Q: What does r2SCAN+rVV10 and r2SCAN give for BaAg2SiSe3S in P1 (remark: signs depend on the cell's orientation)?
A: The piezoelectric modulus e31 is -0.06 C m⁻², the piezoelectric modulus e32 is 0.13 C m⁻², the piezoelectric modulus e33 is 0.07 C m⁻², the piezoelectric modulus e34 is -0.01 C m⁻², the piezoelectric modulus e35 is -0.05 C m⁻² and the piezoelectric modulus e36 is -0.02 C m⁻².

Task: estimate the r2SCAN with spin–orbit coupling result for electrons in the conduction band of Ba5SrS6 in C2/m, #12.
Answer: maximum power factor per unit relaxation time (PF/τ) at room temperature 11 ×10¹⁰ W/(m K² s), maximum power factor per unit relaxation time (PF/τ) at 600 K 28 ×10¹⁰ W/(m K² s) and maximum power factor per unit relaxation time (PF/τ) at 900 K 48 ×10¹⁰ W/(m K² s)

Q: What does r2SCAN with spin–orbit coupling give for p-type transport in SrSn2F6 in C2/c, #15?
A: The Seebeck coefficient (1e+18 cm⁻³ doping, 900 K) is 780 μV K⁻¹, the Seebeck coefficient (1e+19 cm⁻³ doping, 900 K) is 582 μV K⁻¹, the Seebeck coefficient (1e+20 cm⁻³ doping, 900 K) is 383 μV K⁻¹ and the Seebeck coefficient (1e+21 cm⁻³ doping, 900 K) is 182 μV K⁻¹.

Q: What does DFT-r2SCAN give for Ni2Pt in C2/m, #12 (remark: In frozen waves, with the same functional and other k-points, the mode nearest to the one at 222i cm⁻¹ lies at 101, so that frequency is doubtful)?
A: The % change in a per 1% change in cell volume is 0.35, the percent change in lattice parameter b per 1% change in volume is 0.31 and the percentage lattice strain Δc/c at 1% volume dilatation is 0.34.

Task: estimate the r2SCAN+U result for MgNi2O3 in Immm, #71.
Answer: mass-specific isochoric heat capacity at 298 K 0.616 J/g·K

Task: estimate the DFT-r2SCAN result for Zn8Se7S in F-43m.
Answer: C11 92.0 GPa, C12 54.1 GPa and C44 42.3 GPa

Q: What does r2SCAN and r2SCAN+rVV10 give for Ba2LaAlS5 in Cmc21 (remark: signs depend on the cell's orientation)?
A: The EO coefficient r23 is -1.80 pm/V, the EO coefficient r42 is -1.55 pm/V, the EO coefficient r33 is -0.86 pm/V, the EO coefficient r13 is 0.48 pm/V and the EO coefficient r51 is 0.45 pm/V.

Q: What does r2SCAN+rVV10 and r2SCAN give for InAlP2Se8 in P222, #16?
A: The frequency ω of the strongest infrared-active mode is 363 cm-1, the IR intensity of the most intense mode is 1225 km/mol, the total intensity of the IR-active modes is 2509 km/mol and the largest ωLO among the polar modes is 481 cm-1.

Task: estimate the HSE06 with spin–orbit coupling result for holes in ZnSb2 in P21/c.
Answer: Seebeck coefficient (1e+18 cm⁻³ doping, 600 K) 522 μV K⁻¹, Seebeck coefficient (1e+19 cm⁻³ doping, 600 K) 325 μV K⁻¹, Seebeck coefficient (1e+20 cm⁻³ doping, 600 K) 140 μV K⁻¹ and Seebeck coefficient (1e+21 cm⁻³ doping, 600 K) 32 μV K⁻¹

Q: What does DFT-r2SCAN give for Sr3Al2SnO9 in P-3m1?
A: The root mean square atomic displacement (Sr, ∥ c, 298 K) is 0.081 Å, the 298 K rms displacement ⟨u_⊥c²⟩^(1/2) of strontium atoms is 0.081 Å, the root mean square atomic displacement (Al, ∥ c, 298 K) is 0.061 Å, the 298 K rms displacement ⟨u_⊥c²⟩^(1/2) of aluminum atoms is 0.062 Å, the root mean square atomic displacement (Sn, ∥ c, 298 K) is 0.051 Å and the 298 K rms displacement ⟨u_⊥c²⟩^(1/2) of tin atoms is 0.052 Å.

Task: estimate the DFT-r2SCAN result for SrPdPt2O6 in Cmmm (at 300 K).
Answer: lattice contribution to the thermal conductivity parallel to a 35 W/m-K, κL along b 30 W/m-K and lattice thermal conductivity along [001] 51 W/m-K

Task: estimate the r2SCAN+U result for Y2Co(SO4)2(TeO3)2 in P-1.
Answer: mass-specific isochoric heat capacity at 298 K 0.473 J/g·K

Task: estimate the r2SCAN+rVV10 and r2SCAN result for Ba2Sr2P2O in I4/mmm, #139.
Answer: αe 1.34, polaron binding energy for electrons 41 meV, e⁻ polaron eff. mass 0.35 m_e, αh 1.65, polaronic binding energy of a hole 51 meV and effective mass of the hole polaron 0.58 m_e

Q: What does r2SCAN+U give for NiV2O6 in C2/c (at 600 K)?
A: The lattice thermal conductivity κL of an individual 100 nm crystallite along the a axis is 1.6 W/m-K, the lattice thermal conductivity along the b axis within a single 100 nm grain is 1.6 W/m-K and the lattice contribution to the thermal conductivity along c within one grain of size 100 nm is 2.4 W/m-K.

Q: What does DFT-r2SCAN give for melilite-type Sr2ZnGe2O7?
A: The Raman shift of the strongest line is 770 cm-1, the area fraction of the most intense Raman line in per cent is 39, the Raman efficiency (strongest line) is 95 ×10⁻⁹ per cm per sr, the Raman scattering efficiency dS/dΩ summed over all modes is 240 ×10⁻⁹ per cm per sr and the average electronic contribution to the dielectric constant is 3.06.

Q: What does r2SCAN with spin–orbit coupling give for electrons in the conduction band of CsH2PO2 in Pnma, #62?
A: The Seebeck coefficient (1e+18 cm⁻³ doping, 300 K) is -625 μV K⁻¹, the Seebeck coefficient (1e+19 cm⁻³ doping, 300 K) is -427 μV K⁻¹, the Seebeck coefficient (1e+20 cm⁻³ doping, 300 K) is -234 μV K⁻¹ and the Seebeck coefficient (1e+21 cm⁻³ doping, 300 K) is -71 μV K⁻¹.